First-principles data

compound, space group, system, method, K-Si bond length (4 nearest Si atoms) [Å], stretching force constant between potassium and each of its 4 nearest silicon atoms [eV/Å²], K–Si distance (5th to 10th nearest Si atoms) [Å], K–Si stretching force constant for the 5th to 10th nearest Si atoms [eV/Å²]
diamond cubic Si, Fd-3m, "interstitial K, charge +1", DFT-r2SCAN, 2.58, 6.3, 2.84, 3.5